crystal & space group & theory & result & experiment \\
\hline
AlB$_{2}$ & P6/mmm & DFT-PBEsol & theoretical density 3.179 g/cm^3; mean NN distance 1.947 Å; a-axis lattice constant 2.999 Å; unit-cell edge length c 3.258 Å; average distance between Al and its 12 nearest neighbours 2.378 Å & density 3.19 g/cm³ (hexagonal, X-ray), a = 3.005, c = 3.25 Å (hexagonal) \\
YVN$_{2}$ & P6$_{3}$/mmc & DFT (r2SCAN) & theoretical density 6.274 g/cm^3; mean NN distance 2.193 Å; a-axis lattice constant 3.095 Å; unit-cell edge length c 10.71 Å; mean bond length between the V site and its 6 nearest neighbours 2.150 Å & - \\
Mg3AsBr3 & Pm, #6 & DFT (r2SCAN) & theoretical density 2.956 g/cm^3; mean NN distance 2.549 Å; a-axis lattice constant 6.892 Å; b-axis length 4.333 Å; unit-cell edge length c 7.291 Å; angle β between the conventional lattice vectors a and c 90.13 deg & - \\
Sn2S3Se & P3m1 & rev-vdW-DF2 & theoretical density 5.008 g/cm^3; mean NN distance 2.694 Å; a-axis lattice constant 3.704 Å; unit-cell edge length c 11.51 Å; mean bond length between the Sn site and its 6 nearest neighbours 2.705 Å & - \\
Al7Sb & P-6m2 & DFT (r2SCAN) & theoretical density 3.649 g/cm^3; mean NN distance 2.850 Å; a-axis lattice constant 5.767 Å; unit-cell edge length c 4.908 Å; mean bond length between the Al site and its 12 nearest neighbours 2.923 Å & - \\
RbAuO$_{2}$ & C2/m & hybrid DFT (HSE06) & theoretical density 6.947 g/cm^3; mean NN distance 2.229 Å; a-axis lattice constant 8.167 Å; b-axis length 3.087 Å; unit-cell edge length c 7.112 Å; angle β between the conventional lattice vectors a and c 123.0 deg & RbAuO2 (KCuO2 type, Cmcm): density 6.2 g/cm³ (X-ray diffraction) \\
MoAs$_{2}$ & Pa$\bar{3}$ & DFT (r2SCAN) & theoretical density 6.601 g/cm^3; mean NN distance 2.510 Å; a-axis lattice constant 6.277 Å; shortest Mo nearest-neighbor distance 2.629 Å & - \\
Sc$_{3}$Co$_{6}$Cd$_{2}$In & C2/m & DFT (r2SCAN) & theoretical density 7.491 g/cm^3; mean NN distance 2.694 Å; a-axis lattice constant 8.902 Å; b-axis length 6.180 Å; unit-cell edge length c 6.975 Å; angle β between the conventional lattice vectors a and c 106.9 deg & - \\
LaNaS$_{2}$ & R3m & hybrid DFT (HSE06) & theoretical density 3.549 g/cm^3; mean NN distance 2.910 Å; a-axis lattice constant 4.168 Å; unit-cell edge length c 21.09 Å; mean bond length between the Na site and its 7 nearest neighbours 3.163 Å & - \\
Mg2Hg2ZnS5 & R3m & DFT (r2SCAN) & theoretical density 4.811 g/cm^3; mean NN distance 2.440 Å; a-axis lattice constant 4.040 Å; unit-cell edge length c 49.48 Å; mean bond length between the S site and its 4 nearest neighbours 2.476 Å & - \\
SnSi$_{2}$ & I4$_{1}$/amd & DFT (r2SCAN) & theoretical density 3.938 g/cm^3; mean NN distance 2.465 Å; a-axis lattice constant 4.096 Å; unit-cell edge length c 17.58 Å; mean bond length between the Sn site and its 4 nearest neighbours 2.576 Å & - \\
PbSbO$_{2}$Br & P2$_{1}$/m & hybrid DFT (HSE06) & theoretical density 6.309 g/cm^3; mean NN distance 2.278 Å; a-axis lattice constant 7.424 Å; b-axis length 4.135 Å; unit-cell edge length c 7.748 Å; angle β between the conventional lattice vectors a and c 102.7 deg & - \\